{"formula": "Cu2Mg2Ca3P4", "sg": "P-3m1, No. 164", "xc": "DFT (r2SCAN)", "distance to the next valence band [eV]": 0.00}
{"formula": "Ca8P5Cl", "sg": "I-4, No. 82", "xc": "DFT (r2SCAN)", "distance to the next valence band [eV]": 0.00}